Calculated properties

- Ag1 Ti2 in I4/mmm, Ca at the Ti position (Ca(Ti)), 1 in 18: r2SCAN+SOC mean density of states in a window of roughly ±0.4 eV centred on E_F 0.663 states/eV per atom
- Mo1 Nb2 Zn1 in P4/mmm: r2SCAN E_form -0.09 eV atom⁻¹